{"formula": "Bi₂(SeO₃)₂(SeO₄)", "sg": "C2/c, no. 15", "xc": "r2SCAN shifted to the HSE06 gap with spin–orbit coupling", "refractive index at 589 nm (along a)": 2.02, "refractive index at 589 nm (along b)": 2.07, "refractive index at 589 nm (perpendicular to the ab plane)": 2.16}
{"formula": "Li2ScNpO6", "sg": "R3", "xc": "r2SCAN shifted to the HSE06 gap with spin–orbit coupling", "refractive index at 589 nm (across c)": 2.29, "refractive index at 589 nm (along c)": 2.28}
{"formula": "La2YAuTe5", "sg": "Cmc21", "xc": "r2SCAN shifted to the HSE06 gap with spin–orbit coupling", "refractive index at 589 nm (along a)": 3.85, "refractive index at 589 nm (along b)": 4.01, "refractive index at 589 nm (along c)": 3.96}
{"formula": "SrSn₂Se₃", "sg": "P3̄m1, no. 164", "xc": "r2SCAN+rVV10 shifted to the HSE06 gap", "refractive index at 589 nm (across c)": 4.73, "refractive index at 589 nm (along c)": 3.92}
{"formula": "K₉Eu₃Si₁₂O₃₂F₂", "sg": "P1̄, no. 2", "xc": "r2SCAN shifted to the HSE06 gap", "refractive index at 589 nm (at 41° from c)": 1.51, "refractive index at 589 nm (at 45° from b)": 1.52, "refractive index at 589 nm (at 6° from a)": 1.53}
{"formula": "C₅H₉N₂O₄P", "sg": "P2₁, no. 4", "xc": "r2SCAN+rVV10 shifted to the HSE06 gap", "refractive index at 589 nm (along b)": 1.65, "refractive index at 589 nm (at 10° from a)": 1.66, "refractive index at 589 nm (nearly perpendicular to the ab plane)": 1.83}
{"formula": "Tl2WO4", "sg": "P-3m1", "xc": "r2SCAN shifted to the HSE06 gap", "refractive index at 589 nm (across c)": 2.13, "refractive index at 589 nm (along c)": 2.12, "lab value": "Tl2WO4 (phase not stated): refractive index = 2.08 (at 589 nm)"}
{"formula": "Rb₅Tl₃O", "sg": "Cmcm, no. 63", "xc": "r2SCAN shifted to the HSE06 gap", "refractive index at 589 nm (along a)": 3.17, "refractive index at 589 nm (along b)": 1.67, "refractive index at 589 nm (along c)": 2.22}
{"formula": "Tl₃Sm₂BiSe₆", "sg": "C2/m, no. 12", "xc": "r2SCAN+rVV10 shifted to the HSE06 gap", "refractive index at 589 nm (along b)": 3.56, "refractive index at 589 nm (nearly perpendicular to the bc plane)": 3.61, "refractive index at 589 nm (at 5° from c)": 3.71}
{"formula": "PbZnTi₂O₆", "sg": "C2/c, no. 15", "xc": "r2SCAN shifted to the HSE06 gap", "refractive index at 589 nm (at 31° from a)": 2.07, "refractive index at 589 nm (at 55° from c)": 2.17, "refractive index at 589 nm (along b)": 2.19}
{"formula": "MgSb2S4", "sg": "C2/m", "xc": "r2SCAN+rVV10 shifted to the HSE06 gap", "refractive index at 589 nm (at 45° from a)": 2.60, "refractive index at 589 nm (along b)": 3.10, "refractive index at 589 nm (at 27° from c)": 3.11}
{"formula": "rubidium germanium iodide", "sg": "P2₁2₁2₁, no. 19", "xc": "r2SCAN+rVV10 shifted to the HSE06 gap", "refractive index at 589 nm (along a)": 2.62, "refractive index at 589 nm (along b)": 2.52, "refractive index at 589 nm (along c)": 2.49}
{"formula": "C₉H₁₆Cl₂NO₈Pr", "sg": "P1̄, no. 2", "xc": "r2SCAN+rVV10 shifted to the HSE06 gap", "refractive index at 589 nm (at 19° from a)": 1.61, "refractive index at 589 nm (at 19° from b)": 1.73, "refractive index at 589 nm (at 17° from c)": 1.78}
{"formula": "CuScOTe", "sg": "P4/nmm, no. 129", "xc": "r2SCAN shifted to the HSE06 gap", "refractive index at 589 nm (across c)": 3.69, "refractive index at 589 nm (along c)": 3.54}
{"formula": "MnAl₆Si₄O₁₉", "sg": "P2₁/m, no. 11", "xc": "r2SCAN+U shifted to the HSE06 gap", "refractive index at 589 nm (perpendicular to the ab plane)": 1.78, "refractive index at 589 nm (along a)": 1.88, "refractive index at 589 nm (along b)": 1.92}
{"formula": "C₂₃H₁₅NO", "sg": "P1̄, no. 2", "xc": "r2SCAN+rVV10 shifted to the HSE06 gap", "refractive index at 589 nm (at 19° from b)": 1.79, "refractive index at 589 nm (at 23° from c)": 1.95, "refractive index at 589 nm (at 27° from a)": 4.86}